Calculated properties

## V2W (P-3m1)
HSE06 results
remark: doubtful: it includes the strain energy of another functional's geometry
formation energy: -0.06 eV per atom

## SiSeS (P21)
rVV10 results
formation energy: -0.55 eV per atom

## K₃In₂I₅ (C2/m, monoclinic)
N12 results
formation energy: -1.00 eV per atom

## LaSnC (P4/nmm)
LDA results
formation energy: 0.35 eV per atom

## Nb₃W₅ (Im3̄m, cubic)
PET-OMAD-S (machine-learned potential) results
formation energy: -0.03 eV per atom

## ScRuNiIn (F4̄3m, cubic)
PBEsol results
formation energy: -0.38 eV per atom

## HfNb₂CN₂ (Immm, orthorhombic)
HSE06 results
remark: doubtful: it includes the strain energy of another functional's geometry
formation energy: -1.16 eV per atom

## InGa3P3Bi (R3m)
PBEsol results
formation energy: -0.16 eV per atom

## CaPdLiZn (R3m)
vdW-DF results
formation energy: -0.50 eV per atom

## In4GaSb5 (I-4)
r2SCAN+D3(BJ) results
formation energy: -0.21 eV per atom

## Ge₄TeSSe₆ (P3m1, trigonal)
LDA results
formation energy: -0.14 eV per atom

## CuIr₃ (Cmmm, orthorhombic)
SevenNet-l3i5 (machine-learned potential) results
formation energy: 0.10 eV per atom